DFT results

crystal & symmetry & case & theory & surface formation energy [J/m^2] \\
\hline
BaSi2O5 & Pnma & (100) surface, ending in Ba over 2 O & DFT (r2SCAN) & 0.53 \\
Ge1 Ti1 (1 0 0) & #62 & terminated by Ge over Ti & DFT (r2SCAN) & 2.12 \\
S1 Sr3 Te2 (10$\bar{1}$1) & #164 & terminated by half a layer of S over Sr & r2SCAN+rVV10 & 0.69 \\
Mo1 O7 Te2 (0 1 1) & #14 & terminated by half a layer of O over Te & DFT (r2SCAN) & 0.38 \\